DFT results

- orthorhombic Ag3VSe2S2(201) slab [Cmm2, orthorhombic], outermost layer V, subsurface 2 S, from the bulk band edges: HSE06 hybrid DFT E_vac − E_CBM 3.35 eV
- ScNiRu [Imma], (001) surface, ending in 2 Ni over Sc: r2SCAN meta-GGA work function φ 4.15 eV
- cubic Gd-In compound GdIn3(110) slab [Pm-3m, cubic], outermost layer 2 In, subsurface GdIn and, on the other side, outermost layer GdIn, subsurface 2 In: r2SCAN meta-GGA mean E_surf 0.93 J m-2, mean tensile surface stress τ (in-plane average) 0.9 N/m
- Sr6Pd2Au [P-31m], (0001) surface, ending in half a plane of Au over 3 Sr: r2SCAN meta-GGA work function φ 2.92 eV
- rhombohedral BaNb2O3(PO4)2(0001) slab [R-3c, rhombohedral], outermost layer a half-occupied layer of Ba, subsurface O, from the bulk band edges: HSE06 hybrid DFT E_vac − E_CBM 2.03 eV
- Cd3BeS4 [I-42m], interstitial Be: HSE06 hybrid DFT (remark: further charges may be stable) transition level ε(2+/+) measured from the VBM 2.56 eV, transition level ε(2+/+) measured down from the CBM 0.14 eV, transition level ε(+/0) measured from the VBM 2.67 eV, transition level ε(+/0) measured down from the CBM 0.04 eV
- hexagonal La3AgGeS7(10-10) slab [P6_3, hexagonal], outermost layer a half-occupied layer of Ag, subsurface S, from the bulk band edges: r2SCAN meta-GGA IP 5.10 eV
- orthorhombic KNaTe (potassium sodium telluride) [Pnma, orthorhombic], point defect Ba_{K}, under the most favorable growth conditions for the defect: r2SCAN+rVV10 with HSE06 band edges (remark: further charges may be stable) defect formation enthalpy with the Fermi energy at midgap -0.47 eV
- Ba10Bi7Sb3O30 [P-1], O vacancy, site 2i at 0.37 0.57 0.12: r2SCAN with HSE06 band edges (remark: further charges may be stable) transition level ε(2+/0) measured from the VBM 0.43 eV, transition level ε(2+/0) measured down from the CBM 1.02 eV, transition level ε(0/2−) measured from the VBM 1.12 eV, transition level ε(0/2−) measured down from the CBM 0.33 eV
- skutterudite Co2Ge3Te3, point defect N_{Te}, 18f position, fractional coordinates 0.05, 0.6, 0.6, synthesis conditions most favouring the defect: r2SCAN with HSE06 band edges (remark: further charges may be stable) E_f(q = +3, EF = E_VBM) 3.79 eV, E_f(q = +2, EF = E_VBM) 3.92 eV, E_f(q = +1, EF = E_VBM) 4.11 eV, E_f(q = 0, EF = E_VBM) 4.17 eV, E_f(q = -1, EF = E_VBM) 4.81 eV
- monoclinic Tl2HfSe3 (thallium hafnium selenide) [P2_1/m, monoclinic], (10-1) facet, outermost layer Tl, subsurface Se: r2SCAN+rVV10 azimuthally averaged tensile surface stress 0.2 N/m
- Fe0.031B0.969As [F-43m, cubic], random alloy: r2SCAN meta-GGA E_f -0.06 eV atom⁻¹
- orthorhombic RhGeTe [Pbca, orthorhombic], point defect N_{Te}: r2SCAN with HSE06 band edges ZPL energy for electron capture by the 0 charge state 0.38 eV, dFC (electron capture, initial charge state 0) 0.50 eV, average phonon energy ⟨ħω⟩ for electron trapping at a defect of charge 0 13 meV, lower bound to the Huang-Rhys S factor for electron capture at a centre in charge state 0 38.2, classical electron capture barrier ΔEb (initial charge 0) 0.01 eV
- cubic Mg6SnO8 (magnesium tin oxide) [Fm-3m, cubic], point defect Sn_{Mg}: r2SCAN with HSE06 band edges (remark: further charges may be stable; The perfect crystal gains by a distortion that a defect or a carrier set off in another calculation, so it is probably unstable at 0 K, and these numbers are for the undistorted form) transition level ε(2+/0) measured from the VBM 3.98 eV, transition level ε(2+/0) measured down from the CBM 1.59 eV
- Sr2PdO3 [Immm], (110) surface, ending in Sr2PdO2 over O: r2SCAN meta-GGA work function φ 3.21 eV
- diamond cubic Si [Fd-3m], Sn on Si's site next to a vacancy of Si: r2SCAN meta-GGA (remark: the host may rearrange around v_Si(-2)) binding energy for Sn_{Si} (q = 0) + V_{Si} (q = -2) -> (Sn_{Si}-V_{Si}) (q = -2) (positive means attraction) 1.32 eV
- tetragonal Ta-W compound Ta3W(110) slab [P4/mmm, tetragonal], outermost layer a half-occupied layer of TaW, subsurface 2 Ta: r2SCAN meta-GGA mean E_surf 3.20 J m-2, mean tensile surface stress τ (in-plane average) 2.6 N/m
- alpha-CsB5O8(001) slab, outermost layer a half-occupied layer of O, subsurface 2 O, a half-occupied layer of B, B, a half-occupied layer of B, a half-occupied layer of O and O: r2SCAN meta-GGA outward shift δz of outer O atoms with respect to mid-slab 0.00 angstrom
- triclinic RbH2I3O9(001) slab [P1, triclinic], outermost layer O (out of HO2), subsurface H, from the bulk band edges: r2SCAN meta-GGA E_vac − E_CBM 3.36 eV
- monoclinic Ni(VO)2(PO4)2(010) slab [P2_1/c, monoclinic], outermost layer O, subsurface V, from the bulk band edges: HSE06 hybrid DFT IP 9.02 eV
- stillwellite-type BaBPO5(21-30) slab, outermost layer O (out of BO2), subsurface BaPO2 (out of Ba2BP2O2), O, a half-occupied layer of O, BaP, BO (out of BO2), O, 2 O (out of 3 O), O, BO2, BaBPO2 (out of Ba2BP2O2), O, a half-occupied layer of O and BaP and, on the other side, outermost layer O, subsurface a half-occupied layer of O, BaP (out of Ba2BP2O2), O (out of 3 O), O (out of BO2), O, a half-occupied layer of O, BaBP (out of Ba2BP2O2), BO2, O, 3 O, O, BO (out of BO2) and BaP: r2SCAN meta-GGA mean E_surf 0.63 J m-2, energy of occupied surface states above the valence band maximum 0.55 eV, surface LUMO depth below the bulk conduction band minimum 0.76 eV, mean tensile surface stress τ (in-plane average) 1.1 N/m
- tetragonal ScCrO4 (scandium chromium oxide) [I4_1/amd, tetragonal], (100) facet, outermost layer O, subsurface ScCrO2: r2SCAN meta-GGA surface energy γ 0.60 J m-2
- tetragonal Ba-Ca-Pt compound BaCa3Pt [I4mm, tetragonal]: r2SCAN+rVV10 Fermi-level density of states g(EF) in the presence of SOC 0.41 per eV per atom
- Co2Se [Cmcm]: r2SCAN+rVV10 cell volume per atom 15.6 Å^3/atom